Calculated properties

compound; theory; remark; result
In2Ti2O7/gallium nitride stack; r2SCAN; a learned potential made the glass; "density of the dielectric 5.030 g/cm^3; ion-clamped dielectric constant of the insulator 4.481"
Co3Cr on a hafnium oxide substrate; r2SCAN with HSE06 band edges; "a learned potential made the glass; doubtful"; p-type SBH 3.573 eV
Hf5Ge3 on 4H-SiC(0001); r2SCAN; -; γ_int 1.85 J m⁻²
6H-SiC (0001)–sodium interface; r2SCAN with HSE06 band edges; this method failed its lab check; "n-type SBH 1.28 eV; p-type SBH 1.63 eV"